First-principles data

Task: estimate the PBEsol result for Ag2CuCoCa4N2 [I4/mmm] (remark: without LO-TO splitting).
Answer: highest optical phonon frequency at Γ 758 cm⁻¹

Q: What does HSE12s give for AuLiPd2Sc2 [Amm2]?
A: The volume per atom is 17.4 Å³ per atom.

Q: What does PET-OMat-S (machine-learned potential) give for Ag2MgCa [C2/m]?
A: The maximum phonon frequency at Γ (simulation cell) is 228.5 cm⁻¹.

Q: What does HSE06 give for Cd3HgSe4 [P-43m]?
A: The theoretical direct band gap is 1.022 eV.